Simulation summary

- TiNi₄Au in F4̄3m, cubic: r2SCAN-L E_f -0.29 eV per atom
- Ti₂MoPd in Fm3̄m, cubic: LDA DOS within ~0.2 eV of EF 0.468 states/eV per atom, Fermi-surface average of vF 3.791 10⁵ m/s